We ran ωB97M-V/SMD//B3LYP-D4 on the reaction SiF$_{3}$-SiH$_{3}$ + OH⁻ (Si-Si cleavage, aqueous, Si cluster model) (associative attack at 1 molar etchant, with 3 more water molecules included explicitly) (remark: this method missed its lab check) and found that its gas-phase electronic part of the Gibbs energy barrier at 25 °C is 58.8 kJ/mol, its continuum solvation part of the Gibbs energy barrier at 25 °C is 20.8 kJ/mol, its zero-point part of the Gibbs energy barrier at 25 °C is -7.4 kJ/mol, its thermal enthalpy part of the Gibbs energy barrier at 25 °C is -1.2 kJ/mol and its entropic (-TΔS) part of the Gibbs energy barrier at 25 °C is 1.5 kJ/mol.
We ran PBEsol on B at the Σ5 (210)[001] symmetric tilt grain boundary in bcc W (one solute atom per 0.90 nm²) (remark: only its sign in r2SCAN was checked against measurements) and found that its Rice-Wang change in the work of separation per solute atom (negative if embrittling) (solute at its most stable site on either fracture surface) is 0.33 eV.
We ran RPBE//rev-vdW-DF2 on the loss of one H atom from adsorbed AlH$_{3}$I to the Al/Sc-terminated Al$_{3}$Sc(111) surface, leaving AlH$_{2}$I* and H* (remark: this method puts whole depositions too far uphill; a pose with a barely broken bond is lower) and found that its reaction energy (each species adsorbed separately) is -0.60 eV.
We ran PBE0-D3(BJ) on r2SCAN+rVV10 geometries on one Ar atom in fluorine-doped silicate glass (SiOF) with 7 at% F (Si$_{36}$F$_{8}$O$_{68}$ supercell) (lowest-energy site in one cell, centered 3.35 Å from the nearest atom of the pristine glass, shortest contact Ar–O 3.36 Å) (remark: not checked against measurements; the glass is a bond-switching model) and found that its solution energy (from the free gas, negative if bound) is -0.23 eV.
When the H-transfer step from adsorbed MoO(OH) to the Mo(110) surface, MoO(OH)* → MoO$_{2}$* + H* is calculated with r2SCAN+rVV10//rev-vdW-DF2 (remark: the same calculation in rev-vdW-DF2 missed its lab check), the activation barrier from the adsorbed reactant is 0.72 eV.
We ran PBEsol on HSE06 geometries on a Si$_\text{Hf}$-O$_\text{i}$ pair in m-HfO$_{2}$ (charge -1, spin 1/2, about C1 symmetry, nucleus: Hf with 8 O at 2.06 to 2.37 Å, 2.16 Å from the atom with the most spin) (remark: this charge is never the stable one) and found that its net spin on the atom (in its Voronoi cell) is -0.007 electrons.
We ran r2SCAN on C$_\text{i}$ diffusion in Ti (P6$_{3}$/mmc, hexagonal) (remark: this method missed its lab check on diffusivities) and found that its migration barrier for diffusion within the (001) plane (without zero-point energy) is 1.98 eV and its migration barrier for diffusion within the (001) plane (with zero-point energy) is 1.95 eV.
We ran PBEsol + Landauer transport on Mn at the (11-22)[1-100] symmetric tilt grain boundary in hcp Ru (substitutional at Ru site, 1.06 solute atoms/nm²) (remark: the same calculation in r2SCAN missed its lab check on pure metals' clean boundaries; the functionals differ widely on the added resistance; what a magnetic solute adds depends strongly on the functional; may not be converged) and found that its specific resistance of one spin channel alone (spin up) is 0.828 fΩ m² and its specific resistance of one spin channel alone (spin down) is 0.889 fΩ m².
When an In atom (bonded to 6 O; 3.25 Å from the defect) at interstitial H (charge -1; as a hydroxyl; nearest metals Zn at 2.3 Å, Zn at 2.6 Å, In at 2.9 Å, In at 3.0 Å and In at 3.3 Å) in amorphous InGaZnO4 of low density (5.24 g/cm³) is calculated with LAK on r2SCAN geometries (remark: such values missed their lab check, which had only other elements; a learned potential made the glass; metals trap two of the electrons, and in HSE06 such forms are almost never as stable as charge +1), the quadrupole coupling C_Q of ¹¹⁵In is 214 MHz.
When the reaction [C2H3O2]* + HfCp2Me2 → Me* + [C2H3O2]Hf(C5H5)2Me (HfCp2Me2 = bis(cyclopentadienyl)dimethylhafnium) at a full inhibitor layer of acetic acid (bound by AcOH + NH2* → C2H3O2* + NH3; 4.3 per nm²) on a-Si$_{3}$N$_{4}$ with an areal density of 4.3 per nm² for NH$_{2}$ and 4.3 per nm² for NH (A = 1.16 nm² per cell) is calculated with optB88-vdW//r2SCAN+rVV10 (remark: not checked against measurements; its edge-sharing tetrahedra may be unusually reactive; one patch of a glass that a learned potential made; other bonds change too; the slab has a lower form), the reaction energy (from the separated reactants to the adsorbed products) is -1.50 eV and the reaction energy (from the separated reactants to the separated products) is -0.75 eV.
We ran r2SCAN on an In atom (neighbours O at 2.14, 2.16, 2.20, 2.35 and 2.54 Å; nearest metal In at 3.05 Å; 2.26 Å from the defect) with the most spin in its sphere at an O vacancy (charge +1; the missing O was bonded to 4 In; nearest metals In at 2.2 Å, In at 2.3 Å, In at 2.3 Å, Ga at 3.3 Å and Ga at 3.6 Å) in In-Ga-O in the amorphous phase (In:Ga at. ratio 1:2) (remark: a learned potential made the glass; it may ionize in a larger cell; this form is never the stable one in HSE06) and found that its net s spin on the atom (in its PAW sphere) is 0.079 electrons, its net p spin on the atom (in its PAW sphere) is 0.031 electrons and its net d spin on the atom (in its PAW sphere) is 0.010 electrons.
We ran BEEF-vdW on rescaled rev-vdW-DF2 geometries on Ru in place of one Pd atom 2.3 Å below the Pd(111) surface (remark: the same calculation in rev-vdW-DF2 missed its lab check on pure metals; magnetic, but relaxed without spin) and found that its substitution energy (Ru taken from solid Ru, Pd returned to solid Pd) is 0.55 eV and its segregation energy (from the like site 4.5 Å deep, negative if this site is favored) is -0.05 eV.